clean Cu(111), surface Cu atom (bonded to 9 Cu, and to Br of the adsorbate; level with the adsorbate-free surface's top heavy atom; one of 10 alike) beside reacted SnBr4 (split into Br2Sn (on Cu) and 2 × Br (on Cu)), areal coverage of 1.14 per square nanometer / PBEsol ΔSCF on r2SCAN+rVV10 geometries (remark: its lab check passed, but had no case like this; other products may be lower) / Cu 2p3/2 BE (vs. EF, one-point calibration to experiment): 932.66 eV / Cu 2p3/2 core-level shift with respect to the substrate line: -0.15 eV